Calculated properties

Within r2SCAN ΔSCF on r2SCAN+rVV10 geometries, a C atom (in C5H9N2, which has no bond to the surface; bonded to H, C and N; one of 2 alike) of reacted 1,3-dimethylimidazol-2-ylidene (turned into C5H9N2 (with H from the slab, with no bond to the surface)) on amorphous SiO2 with 4.1 OH per nm² (coverage 0.69 per nm²) (remark: not checked against measurements; one small patch, and a learned potential made the glass; the surface is metastable, as it has a lower form; other products may be lower) is found to have a core-level C 1s binding-energy shift (relative to C bonded to H, C and N in gaseous IMe) of 1.24 eV, an initial-state part of the C 1s shift (relative to C bonded to H, C and N in gaseous IMe) of 1.83 eV and a final-state (screening) part of the C 1s shift (relative to C bonded to H, C and N in gaseous IMe) of -0.59 eV.